Calculated properties

PBE run on hexagonal tungsten mononitride(11-20) surface in P-6m2, #187, 5.7 Å film finished: vacuum work function = 4.5 eV; vs observed: WN (phase not stated): work function = 5 eV (capacitor top electrode material)
PBE+D3(BJ) run on WSSe in R3m, sheet, 2 layers (remark: doubtful) finished: CBM depth below vacuum = 4.6 eV
TPSS run on AlAs2Ga2In2Sb3 in Cm, #8 (remark: doubtful: it includes the strain energy of another functional's geometry) finished: E_f = -0.2 eV/atom
r²SCAN run on AlInN2(0 1 0) surface in Pna2_1, #33, 6.6 Å film (remark: doubtful: it includes the strain energy of another functional's geometry) finished: surface energy γ = 1.9 J/m2
PBEsol run on Na2Te (sodium telluride) in Pnma, #62 (remark: doubtful: it includes the strain energy of another functional's geometry) finished: E_f = -0.9 eV/atom; vs observed: Na2Te (II): formation enthalpy = -84 kcal/mol
PBE+D3(BJ) run on SbSe4V in P2/m, #10, isolated sheet, 1 layer finished: vacuum work function = 5.3 eV
PBEsol run on CdMg2O8Zn5 in P1, #1 finished: me* = 0.19 m0
r2SCAN+D3(BJ) run on 2H-tin(IV) sulfide in P-3m1, #164, isolated sheet, 2 layers finished: ionization potential = 7.0 eV; vs observed: SnS2 (P-3m1): ionisation energy = 6.54 eV
WC run on alpha-titanium(0001) surface in P6_3/mmc, #194, 4.6 Å film finished: DOS within ~0.2 eV of EF = 1.974 states/eV per atom
PBEsol run on HfO8TiZr2 in I-42m, #121 finished: unit-cell parameter a = 5.016 Å, unit cell dimension c = 10.37 Å
PBE+D3(BJ) run on 3R-NbSe2 in R3m, sheet, 1 layer finished: cleavage energy Ecl = 0.6 J/m2
rev-vdW-DF2 run on MoSeTe in P-6m2, #187, neutral vacant Mo site (Va_Mo) (next to 6 Se), 24-atom cell finished: average outward breathing displacement of the defect's nearest neighbours = 0.018 Å, maximum atomic displacement in the host lattice = 0.044 Å